Simulation summary

r2SCAN run on Be2Si2As3P (C2) finished: energy of formation = -0.3 eV per atom
r2SCAN run on La3Au3Bi4 (I-43d) finished: net moment = 0.0 μB per atom
HSE06 run on Zn2Cr3O8 (P63mc) finished: calculated band gap = 2.0 eV
r2SCAN run on CrB-type NbB, (001)-oriented surface finished: surface energy = 3.3 J/m²
HSE06 run on Tl2Sr2O5 (Ima2) finished: calculated band gap = 0.4 eV
r2SCAN run on PrOs (Pnma) (remark: 4f levels left out) finished: calculated band gap = 0.0 eV
r2SCAN run on Ba2SiS4 (Pnma) finished: shear modulus = 16 GPa, Young's modulus = 43 GPa
r2SCAN+rVV10 run on RbMgI3 (P63/mmc) finished: energy of formation = -1.4 eV per atom
r2SCAN run on CrTiO4 (Cmmm) finished: density = 4.54 g/cm³, energy above competing phases = 52 meV/atom, cohesive energy = 5.95 eV/atom, states at Fermi level = 0.12 per eV per atom
r2SCAN run on Zr5Ir3H (P63/mcm) finished: density = 11.05 g/cm³, cohesive energy = 6.60 eV/atom, states at Fermi level = 0.664 per eV per atom
a fit to the RPA's screening (on r2SCAN's bands) run on Ca4MgO5 (C2/m) finished: inverse range of the screening = 1.44 Å⁻¹
r2SCAN run on Fe6CoSi (R3m) finished: energy of formation = -0.2 eV per atom
r2SCAN run on SnSiTe3 (P-31m), (0001)-oriented surface finished: work function = 4.9 eV
r2SCAN run on Sc2Mn3Ir (C2/m) finished: density = 7.59 g/cm³, energy above competing phases = -22 meV/atom, cohesive energy = 4.62 eV/atom, states at Fermi level = 0.74 per eV per atom
r2SCAN run on MgZr2O5 (C2/c) finished: density = 4.99 g/cm³, energy above competing phases = 89 meV/atom, cohesive energy = 6.87 eV/atom
r2SCAN run on CaAg (Cmcm) finished: density = 4.58 g/cm³, energy above competing phases = -31 meV/atom, cohesive energy = 2.78 eV/atom, states at Fermi level = 0.62 per eV per atom